BEEF-vdW predicts that HSbS2 (space group C2/m) ((010) in-plane biaxial strain of +2.4%) has an energy relative to the unstrained cell of 1.562 meV/atom and a mean in-plane stress, positive in tension of 0.491 GPa. SevenNet-l3i5+D3(BJ) (machine-learned potential) predicts that ZnSrC2O6 (space group R-3) ((10-10)-plane biaxial strain: +1.5%, cell clamped out of plane) has an energy relative to the unstrained cell of 2.979 meV/atom and a mean in-plane stress, positive in tension of 2.598 GPa. r²SCAN gives SnCs2BrCl3I2 (space group Fmm2) ((100) in-plane biaxial strain of +1%) an energy relative to the unstrained cell of 0.327 meV/atom and a mean in-plane stress, positive in tension of 0.137 GPa. MACE-MPA-0 (machine-learned potential) predicts that K2NiF4-type SnBa2O4 (under uniaxial strain of -1% in the [110] direction) has an energy relative to the unstrained cell of 0.746 meV/atom and a uniaxial stress, positive in tension of -1.418 GPa. r²SCAN gives copper zinc tin sulfide (Cu2ZnSnS4) (space group I-4) ((001) in-plane biaxial strain of +1.2%) an energy relative to the unstrained cell of 1.526 meV/atom and a mean in-plane stress, positive in tension of 1.012 GPa. MACE-MPA-0+D3(BJ) (machine-learned potential) predicts that kesterite ZnCu2GeS4 (space group I-4) ((110) in-plane biaxial strain of -3%) has an energy relative to the unstrained cell of 14.31 meV/atom and a mean in-plane stress, positive in tension of -4.115 GPa. r²SCAN gives hexagonal LiO (space group P63/mmc) (+1% biaxial strain in the (11-20) plane) an energy relative to the unstrained cell of 0.894 meV/atom and a mean in-plane stress, positive in tension of 1.768 GPa. r2SCAN+D3(BJ)-ATM+SOC predicts that Ag3TaSSe3 (space group R3m) (-2.25% biaxial strain in the (0001) plane, other dimensions held) has an energy relative to the unstrained cell of 4.790 meV/atom and a mean in-plane stress, positive in tension of -1.244 GPa. SevenNet-0+D3(BJ) (machine-learned potential) predicts that GaIn2AsSb2 (space group P3m1) ((0001) in-plane biaxial strain of +1.5%) has an energy relative to the unstrained cell of 2.544 meV/atom and a mean in-plane stress, positive in tension of 0.878 GPa. r2SCAN+D4+SOC gives Cd2Si2PSbAs2 (space group C2) (under uniaxial strain of -1% in the [010] direction) an energy relative to the unstrained cell of 0.496 meV/atom and a uniaxial stress, positive in tension of -0.645 GPa. GGA-PBEsol predicts that Mg2Si (space group Fm-3m) (+2% biaxial strain in the (001) plane, other dimensions held) has an energy relative to the unstrained cell of 7.265 meV/atom and a mean in-plane stress, positive in tension of 2.656 GPa. PET-OMat-S (machine-learned potential) gives CdGeP2 chalcopyrite (under uniaxial strain of -0.5% in the [001] direction) an energy relative to the unstrained cell of 0.092 meV/atom and a uniaxial stress, positive in tension of -0.265 GPa. GGA-PBEsol gives barium copper silver oxide (Ba2Cu3AgO4) (space group C2/m) (ε = +2% along [010], all other strain components zero) an energy relative to the unstrained cell of 2.130 meV/atom and a uniaxial stress, positive in tension of 2.010 GPa. PET-OMat-S (machine-learned potential) gives L12 Ni3Co (space group Pm-3m) (+1.6% biaxial strain in the (001) plane) an energy relative to the unstrained cell of 3.866 meV/atom and a mean in-plane stress, positive in tension of 3.434 GPa. rigid-ion Morse (force field) predicts that zinc titanium oxide (Zn6TiO8) (space group Fm-3m) (under uniaxial strain of +1.5% in the [111] direction) has an energy relative to the unstrained cell of 1.810 meV/atom and a uniaxial stress, positive in tension of 3.886 GPa. PET-MAD-S 1.6+D3(BJ) (machine-learned potential) gives HfSn2GeN4 (space group Cm) (ε = +3% along [010], all other strain components zero) an energy relative to the unstrained cell of 8.276 meV/atom and a uniaxial stress, positive in tension of 5.699 GPa. LDA predicts that cesium rubidium vanadium nitride (CsRbV2N4) (space group F-43m) (under uniaxial strain of +2% in the [110] direction) has an energy relative to the unstrained cell of 2.483 meV/atom and a uniaxial stress, positive in tension of 2.309 GPa. r²SCAN predicts that Ge3Si11 (space group R3m) (+0.8% uniaxial strain along [1-100]) has an energy relative to the unstrained cell of 0.687 meV/atom and a uniaxial stress, positive in tension of 1.332 GPa. HISS+SOC gives Ti3TaNb2W3Al3 (space group Imm2) (+2% biaxial strain in the (001) plane) an energy relative to the unstrained cell of 10.09 meV/atom and a mean in-plane stress, positive in tension of 4.913 GPa. PET-OMat-S (machine-learned potential) gives intermetallic VCo2Zn (space group P4/mmm) (sheared by +4.5% between the [110] and [001] axes) an energy relative to the unstrained cell of 6.686 meV/atom and a shear stress of 4.017 GPa. r2SCAN+D3(BJ) predicts that lithium hafnium chloride (Li2HfCl6) (space group R-3) (ε = -3% along [11-20], all other strain components zero) has an energy relative to the unstrained cell of 3.508 meV/atom and a uniaxial stress, positive in tension of -1.761 GPa. PET-OMat-S (machine-learned potential) gives SnIn5Sb3Te (space group P1) (under uniaxial strain of -1.2% in the [010] direction) an energy relative to the unstrained cell of 0.655 meV/atom and a uniaxial stress, positive in tension of -0.471 GPa. GGA-PBEsol gives Hf2NbV5S12 (space group P1) (+3.6% biaxial strain in the (001) plane) an energy relative to the unstrained cell of 20.43 meV/atom and a mean in-plane stress, positive in tension of 4.437 GPa. OFR2 predicts that ThTeF2 (space group Pmmn) (under uniaxial strain of -2.4% in the [001] direction) has an energy relative to the unstrained cell of 2.913 meV/atom and a uniaxial stress, positive in tension of -1.968 GPa. TPSS predicts that ordered Mg0.5Cd0.5S (space group P-4m2) ((001) in-plane biaxial strain of -3.6%) has an energy relative to the unstrained cell of 10.19 meV/atom and a mean in-plane stress, positive in tension of -1.907 GPa. MACE-MPA-0 (machine-learned potential) gives Sr2NiCuSb2 (space group P-6m2) (-1.2% biaxial strain in the (0001) plane) an energy relative to the unstrained cell of 3.009 meV/atom and a mean in-plane stress, positive in tension of -1.574 GPa. rev-vdW-DF2 predicts that Zn2CdSSe2 (space group Cm) (under uniaxial strain of +1% in the [100] direction) has an energy relative to the unstrained cell of 1.202 meV/atom and a uniaxial stress, positive in tension of 0.872 GPa. MACE-MPA-0 (machine-learned potential) predicts that Ni2SrSi2N (space group I4/mmm) (under uniaxial strain of +3% in the [100] direction) has an energy relative to the unstrained cell of 4.542 meV/atom and a uniaxial stress, positive in tension of 3.319 GPa. SevenNet-l3i5 (machine-learned potential) gives Fe3Ge (space group Pm-3m) (+1.6% biaxial strain in the (001) plane) an energy relative to the unstrained cell of 1.900 meV/atom and a mean in-plane stress, positive in tension of 1.376 GPa. MACE-MPA-0 (machine-learned potential) gives hafnium indium nitride (HfIn3N4) (space group Pm-3m) ((110) in-plane biaxial strain of -0.8%) an energy relative to the unstrained cell of 1.437 meV/atom and a mean in-plane stress, positive in tension of -2.252 GPa. GFN1-xTB (tight binding) predicts that GaAl3BAs5 (space group R3m) (+1.5% biaxial strain in the (0001) plane) has an energy relative to the unstrained cell of 4.153 meV/atom and a mean in-plane stress, positive in tension of 2.125 GPa. SevenNet-0 (machine-learned potential) predicts that CsRb3K2As2 (space group P3m1) (-1% uniaxial strain along [0001]) has an energy relative to the unstrained cell of 0.186 meV/atom and a uniaxial stress, positive in tension of -0.140 GPa.